First-principles data

OH-terminated amorphous Al2O3 (7.2 OH nm⁻²), Cl atom (bonded to Ge; Cl-Ge 2.13 Å; one of 3 alike) of intact adsorbed GeCl4, areal coverage of 0.90 per square nanometer by r2SCAN ΔSCF on r2SCAN+rVV10 geometries (remark: its lab check passed, but had no case like this; one small patch, and a learned potential made the glass; the surface is metastable, as it has a lower form; a bond of the surface opens) -> core-level Cl 2p3/2 binding energy (from the vacuum level of the adsorbate-free surface, calibrated to one measured line) 204.54 eV
HfO2/SiO2 on Si(001), model's 80 Si atoms bonded to four Si in the Si in a stack by PBEsol on HSE06 geometries (remark: atoms' shifts narrowly missed their lab check; one small model of the interface; the frozen core made Si's shifts 12% too large in test molecules) -> mean initial-state Si 2p binding-energy shift (relative to the mean line inside the Si) -0.05 eV, lowest initial-state Si 2p binding-energy shift (relative to the mean line inside the Si) -0.56 eV, highest initial-state Si 2p binding-energy shift (relative to the mean line inside the Si) 0.17 eV
an adlayer of atomic Cl on W(110), 1.14 nm² cell by rev-vdW-DF2 (remark: lies above a mixture of thinner and denser layers in rev-vdW-DF2) -> work function (11.4 per nm²) 5.25 eV, mean Bader charge per adsorbate (11.4 per nm²) -0.51 e
a-InGaZnO4 (low density, 4.75 g/cc), O atom (bonded to 1 In and 2 Zn; 2.91 Å from the defect) at interstitial H (charge -1; as H on metal; nearest metals Ga at 1.7 Å, Zn at 1.7 Å, Zn at 3.4 Å, In at 3.6 Å and Zn at 3.6 Å) by LAK on r2SCAN geometries (remark: such values missed their lab check; a learned potential made the glass; usually not the lowest form at this charge) -> quadrupole coupling C_Q of ¹⁷O 4.49 MHz
t-HfO2 (100) slab in vacuum (P42/nmc, 8 cation layers), 1 O replaced with 1 NH per face per 37 Å² surface unit cell, indices based on a 3.6 × 3.6 × 5.2 Å unit cell by LDA on r2SCAN+rVV10 geometries (remark: not checked against measurements) -> energy of the crystal that it was cut from relative to the bulk monoclinic (P21/c) phase 114.6 meV per cation
α-cristobalite SiO2(101) surface with 2.4 OSi(CH3)3 and 2.4 OH groups per nm², C atom (in C7H6O; bonded to 3 C) of reacted benzaldehyde (turned into C8H9O (with CH3 from the slab, on Si)), areal coverage of 0.61 per square nanometer by r2SCAN on r2SCAN+rVV10 geometries (remark: one of several forms of this termination; other products may be lower) -> Bader charge of C (ground state) -0.13 e, Bader charge of C (with the core hole, counting its charge) -1.22 e, adsorbate's gain of Bader electrons with the core hole (which overstates the charge transfer) 0.20
α′-Ag3In [Pm-3m], geometry optimized at the r²SCAN level by PBEsol -> mean Fermi velocity 13.0 ×10⁵ m/s
amorphous In-Ga oxide (In:Ga = 3:1), Ga atom (bonded to 5 O; 3.83 Å from the defect) at interstitial H (charge -1; as a hydroxyl; nearest metals In at 2.6 Å, Ga at 2.6 Å, In at 2.8 Å, In at 2.8 Å and In at 3.1 Å) by LAK on r2SCAN geometries (remark: such values missed their lab check; a learned potential made the glass; it may ionize in a larger cell; metals trap two of the electrons, and in HSE06 such forms are almost never as stable as charge +1; includes a lasting rearrangement of the glass) -> quadrupole coupling C_Q of ⁷¹Ga -13.8 MHz
elemental silicon, scandium interstitial (Sc_i), charge +2, spin 1/2, about C3v symmetry, nucleus: Si with 4 Si at 2.33 to 2.35 Å, 4.82 Å from the atom with the most spin by r2SCAN on HSE06 geometries (remark: the isotropic part lacks core polarization) -> isotropic ²⁹Si hyperfine coupling a -18.4 MHz, axial ²⁹Si hyperfine coupling b (A∥ = a + 2b) -0.02 MHz
gas-phase reaction Si(SiH3)(NMe2)3 → Si(SiH3)(NMe2)2 + NMe2 by CCSD(T)//PBE0-D3(BJ) (remark: not checked against measurements) -> bond dissociation enthalpy at 298 K 390.8 kJ/mol
SiF4 adsorbed on tetragonal MoSi2(110) with mixed Mo/Si termination by rev-vdW-DF2 (remark: this method missed its lab check on binding energies) -> harmonic free energy of adsorption at 10 Pa (200 °C) 0.81 eV, harmonic free energy of adsorption at 10 Pa (300 °C) 1.02 eV, harmonic free energy of adsorption at 10 Pa (400 °C) 1.22 eV
gaseous MnCl2, name: manganese dichloride by r2SCAN-D4//ωB97X-D3(BJ) (remark: not checked against measurements) -> vertical ionization energy 10.37 eV, adiabatic ionization energy 10.23 eV, vertical electron affinity 1.32 eV, adiabatic electron affinity 1.33 eV, anion vertical detachment energy 1.38 eV
surface reaction MoOI2_ads → MoI2_ads + O_ads on single-crystal Mo(111) by harmonic transition-state theory on rev-vdW-DF2 (remark: this method missed its lab check on barriers) -> log10 of the backward rate constant in s⁻¹ (300 °C, per site at unit coverages) 7.5
an N dangling bond (backed by three Ga) near the interface of Si3N4 on the polar faces of GaN, 0.9 Å into the GaN from interface 2, the N face, (000-1), of GaN against Si3N4, total charge 0, reaction: N-H + H′2 → N-H′ + HH′ by r2SCAN (remark: one path at one site in one model; only H's modes are counted; not checked against measurements) -> zero-point correction to the forward barrier (with hydrogen) -0.081 eV, zero-point correction to the forward barrier (with deuterium) -0.057 eV, zero-point correction to the reverse barrier (with hydrogen) -0.113 eV, zero-point correction to the reverse barrier (with deuterium) -0.080 eV, zero-point correction to the reaction energy (with hydrogen) 0.032 eV, zero-point correction to the reaction energy (with deuterium) 0.022 eV
a-InGaZnO (In:Ga:Zn = 4:2:3), In atom (with a share of the trapped electrons; neighbours O at 2.17, 2.25, 2.28 and 2.53 Å; nearest metal In at 3.10 Å; 3.25 Å from the defect) at an O vacancy (charge 0; the missing O was bonded to 2 In and 2 Zn; nearest metals In at 2.1 Å, Zn at 2.1 Å, Zn at 2.6 Å, In at 3.2 Å and In at 3.5 Å) by HSE06 ΔSCF on r2SCAN geometries (remark: not checked against measurements; a learned potential made the glass; it may ionize in a larger cell; includes a lasting rearrangement of the glass) -> core-level In 3d binding-energy shift (relative to its element's mean in the defect-free film) -0.36 eV
gas-phase reaction SiH3(nPr) → SiH3 + nPr by r2SCAN-D4//PBE0-D3(BJ) -> bond dissociation enthalpy at 298 K 323.0 kJ/mol
HfRe2 [P63/mmc], r2SCAN structure by PBEsol + Boltzmann transport with a constant relaxation time (remark: the same calculation in r2SCAN missed its lab check on Hall coefficients for a constant mean free path) -> ordinary weak-field Hall coefficient at 295 K (negative if electron-like) (field along a) -1.31 ×10⁻¹⁰ m³/C, ordinary weak-field Hall coefficient at 295 K (negative if electron-like) (field along c) 4.66 ×10⁻¹⁰ m³/C, ordinary weak-field Hall coefficient at 295 K (negative if electron-like) (averaged over directions) 0.682 ×10⁻¹⁰ m³/C
Al [Fm-3m], free-standing 2.96 nm thick (110) film, 21 atomic layers, 300 K, current along [1-10] by PBEsol on rescaled r2SCAN geometries (remark: not checked against measurements) -> ballistic conductance per width 49.2 G₀/nm, ballistic conductance per cross-sectional area 1.28 ×10¹⁵ S/m², ratio to the bulk's ballistic conductance per area 0.879, ratio to the bulk's conductivity (at the same constant relaxation time) 0.764
amorphous In-Ga-Zn oxide (In:Ga:Zn = 1:3:2), In atom (neighbours O at 2.04, 2.08, 2.08 and 2.14 Å; H at 2.17 Å; nearest metal Ga at 3.10 Å; 2.17 Å from the defect) at interstitial H (charge 0; as H on metal; nearest metals Zn at 1.6 Å, In at 2.2 Å, Ga at 2.5 Å, Ga at 3.1 Å and Ga at 3.2 Å) by r2SCAN (remark: a learned potential made the glass; the structure isn't a minimum in HSE06; this form is never the stable one in HSE06) -> net s spin on the atom (in its PAW sphere) -0.002 electrons, net p spin on the atom (in its PAW sphere) -0.002 electrons, net d spin on the atom (in its PAW sphere) 0.001 electrons
bare Cu(111), reaction Hf(NMe2)4 → C8H23HfN4* + H* (by C-H scission; Hf(NMe2)4 = tetrakis(dimethylamido)hafnium) at a full inhibitor layer of diethyl sulfide (bound by Et2S → C4H9S* + ½ H2; 2.7 per nm²), 1.48 nm² cell, gas at 10 Pa by transition-state theory on rev-vdW-DF2//r2SCAN+rVV10 (remark: not checked against measurements; a product has no bond to the surface, and might desorb; the inhibitors move aside, over an unknown barrier; with estimated vibrations) -> log10 of the reverse rate constant in s⁻¹ (250 °C) 10.6
MgAl2O4 spinel [Fd-3m], Co on Mg's site by HSE06 (remark: this method missed its lab check on levels) -> emission width at 300 K (electron capture at charge +1) 0.80 eV
R-type (parallel) bilayer InSe sliding from the AbbA BccB state to the AbbA CaaC state, 4 GPa out-of-plane compression, bottom-to-top site notation, anions capitalized by rev-vdW-DF2 (remark: the same calculation in r2SCAN+rVV10 missed its lab check; sensitive to the choice of valence shells) -> width of a shear domain wall (Frenkel-Kontorova model) 1.83 nm
beta-Si3N4 [P63/m], interstitial Ta, charge +2, spin 3/2, about S6 symmetry, nucleus: N with 3 Si at 1.72 to 1.74 Å, 3.28 Å from the atom with the most spin, mean of 6 alike by PBEsol on HSE06 geometries -> isotropic ¹⁴N hyperfine coupling a 1.62 MHz, axial ¹⁴N hyperfine coupling b (A∥ = a + 2b) 0.48 MHz, quadrupole coupling eQVzz/h of ¹⁴N -2.11 MHz, net spin on the atom (in its Voronoi cell) 0.039 electrons
aqueous species VF6⁻, octahedral, S = 0 by ωB97M-V/SMD//B3LYP-D4 with no outer waters -> Wiberg bond order from V to F 0.77